Computed values

compound & space group & system & functional & calculated smallest direct gap [eV] & experiment \\
\hline
BaB2SnO6 & R-3 & -1% biaxial strain in the (0001) plane & HISS+SOC & 7.139 & - \\
LaScIn2O6 & R-3 & uniaxial strain ε = +1.6% along [11-20] & rVV10 & 2.698 & - \\
2H-aluminum nitride & - & uniaxial strain ε = +0.5% along [0001] & LDA & 4.640 & unstrained AlN (adamantine, P63mc): band gap 6.2 eV (300 K) \\
WSTe & R3m & at 4.5 GPa & RS-DDH & 1.782 & - \\
BrF3 (bromine trifluoride) & Cmc21 & - & HSE06+D3(BJ) & 4.628 & - \\
Be3Zn3S5Se & P3m1 & - & rev-vdW-DF2 & 2.207 & - \\
Li2H4O2BrI & Pmm2 & - & GW (G0W0 from r2SCAN) & 6.521 & - \\
Cs2AuAs & Cmcm & - & N12-SX & 1.508 & - \\